[r2SCAN] nitrogen dangling bond with two Si neighbours and one Ga neighbour plus an added H atom, near the interface of Si3N4 grown on the polar faces of GaN, 1.4 Å into the amorphous Si3N4 from interface 1, the Ga face, (0001), of GaN against Si3N4 (remark: one site in one model; a lower structure may be missing; not checked against measurements): reaction energy ΔE of passivation by atom exchange with H2 molecules, for a Fermi level in the middle of the GaN band gap (ΔE < 0 if exothermic) = -1.33 eV
[r2SCAN+rVV10] CF4 adsorbate on a bare β-Si3N4(0001) slab, coverage 0.67 per nm², intact (remark: the surface is metastable, as it has a lower form; at best metastable, as a reacted form is lower in r2SCAN+rVV10): q_ads (Bader, net) = -0.03 e, vacuum-level change caused by the adsorbate = -0.53 eV
[RPBE on rescaled r2SCAN geometries] RuAl in Pm-3m, #221, freestanding 4.01 nm thick membrane with (110) surface orientation, made, 19 atomic layers, 300 K, current along [001] (remark: not checked against measurements; a slightly lower magnetic state may exist): ballistic conductance per unit width = 62.5 G₀/nm, ballistic conductance per unit cross-sectional area = 1.19 ×10¹⁵ S/m², per-area ballistic conductance ratio (G/A)/(G/A)_bulk = 0.962, bulk-normalized conductivity (CRTA, same τ as bulk) = 0.813
[r2SCAN+rVV10] perovskite SrTiO3 with 2 Nd for Sr and 2 Al for Ti in 8 formula units, one quasi-random cell, stress-free (remark: not checked against measurements): energy of formation from the perovskites, 0.75 SrTiO3 + 0.25 NdAlO3 = 67.3 meV per formula unit
[optB88-vdW//rev-vdW-DF2] AlH(CH3)2* → AlH(CH3)* + CH3* on Al-terminated Al3Ti(110) with 17.1 preadsorbed Al atoms/nm², 1.4 nm² cell (remark: the same calculation in rev-vdW-DF2 missed its lab check on clean surfaces' barriers; the barrier may be too high, as the path starts above the reactants' lowest state; the clean surface's value is doubtful): transition-state energy relative to that on the clean surface, both referenced to the gas phase = 0.66 eV
[HSE06 on r2SCAN geometries] Sn-doped AlSb (F-43m, 5.4×10²⁰ cm⁻³, 3.12% of Al sites substituted), periodic array of neutral dopants, at the undoped r2SCAN+rVV10 lattice, no spin-orbit coupling (remark: not checked against measurements; one dopant per cell can't show mixed charge states): number of itinerant carriers in the host bands per dopant = 0.00
[PBEsol on r2SCAN geometries] Nb4N3 in I4/mmm, Ge migration by the vacancy mechanism, on Nb's site, paired with a vacancy of Nb (remark: not checked against measurements): solute–vacancy binding enthalpy at 0 K (positive when the pair is bound) = 0.22 eV
[rev-vdW-DF2] (0001) face of 4H-SiC with each surface silicon capped by a single OH group, band of the O-H stretch of weakly hydrogen-bonded OH bonded to Mo and Si (2 modes per cell) at the reacting site after the step O-H* + MoO2Cl2 → O-MoO2Cl* + HCl, 1.0 nm² cell (remark: an idealized termination; the product may have lower forms): average length of the stretching bonds = 0.988 Å
[transition-state theory on RPBE with r2SCAN+rVV10's prefactor] a single Ni adatom on Cu(110) under 1.5% of biaxial compression (remark: not checked against measurements; the prefactor is assumed, and may be tenfold off): exchange rate per path with a surface atom at 25 °C = 3.8e+08 s⁻¹, exchange rate per path with a surface atom at 100 °C = 2.6e+09 s⁻¹, exchange rate per path with a surface atom at 250 °C = 2.3e+10 s⁻¹, exchange rate per path with a surface atom at 400 °C = 7.6e+10 s⁻¹
[r2SCAN-D4/SMD//B3LYP-D4 with 12 explicit outer waters] aqueous complexation reaction Ga(NO3)2(H2O)4⁺ + NO3⁻ = Ga(NO3)3(H2O)3⁰ + H2O, ligand, in any protonation state: nitrate (remark: the same calculation in ωB97M-V/SMD missed its lab check; the method's mean absolute error on like measurements is 2.9 log units): log stability constant (log₁₀ K) at 25 °C = -5.8
[HSE06] ordered Ga0.75Al0.25P in P-43m, #215, Ag_Al defect, an ordered alloy (remark: not converged with the cell's size; less sure for a partly filled d or f shell; a charge may not be stable): (0/1+) donor level above the valence band = 0.01 eV, donor ionization energy (0/1+) = 2.27 eV
[HSE06 on r2SCAN+rVV10 geometries] AbC BaC-stacked ZrSSe on SnS2, with ZrSSe ordered S-Zr-Se from the bottom, sites lettered from the bottom, anions in capitals, strained to a common lattice (remark: not checked against measurements): computed bandgap energy = 1.3 eV
[r2SCAN on r2SCAN+rVV10 geometries] Ru(0001), with a full layer of H in fcc hollows, Si atom (bonded to H and N, and to 3 Ru of the surface) of intact adsorbed SiH3(NMe2), coverage 0.99 per nm²: ground-state QTAIM charge of Si = 2.31 e, final-state Bader charge of Si, including the core-hole charge = 1.29 e, extra electrons in the adsorbate's Bader volumes with the core hole relative to the ground state (overestimate of charge transfer) = 1.56
[transition-state theory on RPBE//r2SCAN+rVV10] α-cristobalite SiO2(101) with a single-silanol density of 4.9 nm⁻², reaction O-Si(SiCl3)Cl2* + H2O → O-SiCl2(OH)* + SiHCl3 (co-reactant's ligand exchange; following O-H* + Si2Cl6 → O-Si(SiCl3)Cl2* + HCl; the grafted Si is bonded to one O of the surface; SiCl3 = trichlorosilyl), 1.63 nm² cell (remark: r2SCAN+rVV10 missed its lab check on barriers; a higher saddle may lie on the way; other bonds change too): log_10 k(300 °C) for barrier crossing by the adsorbed reactant (k in s⁻¹) = -4.4, log_10 k(400 °C) for barrier crossing by the adsorbed reactant (k in s⁻¹) = -2.0
[r2SCAN with half a core hole] amorphous Ga2O3, O atom (of a hydroxyl; neighbours Ga at 1.91 Å (which has 4 O), Ga at 2.05 Å (6 O), Ga at 2.30 Å (6 O); H at 0.976 Å; 0.98 Å from the defect) at interstitial H (charge +1; as a hydroxyl; nearest metals Ga at 2.3 Å, Ga at 2.4 Å, Ga at 2.7 Å, Ga at 2.7 Å and Ga at 3.0 Å) (remark: such values missed their lab check; a learned potential made the glass): ΔE_onset (O K-edge XAS, relative to the same atom without the defect) = 1.93 eV, O K-edge absorption centroid shift relative to the same atom without the defect = 0.80 eV
[harmonic transition-state theory on r2SCAN+rVV10//rev-vdW-DF2] the reaction MoOCl3* → MoCl3* + O* on Mo(110) precovered with 10.7 NH per nm², 1.12 nm² cell (remark: the same calculation in rev-vdW-DF2 missed its lab check on clean surfaces' barriers; the layer rearranges into a higher form than its reference, and a lower one may exist; it may split as it lands; may be too fast, as any rise to the separated fragments isn't counted; further bonds break past the saddle): log10 of the forward rate coefficient in s⁻¹ at 200 °C = 0.6, log10 of the forward rate coefficient in s⁻¹ at 300 °C = 2.7, log10 of the forward rate coefficient in s⁻¹ at 400 °C = 4.2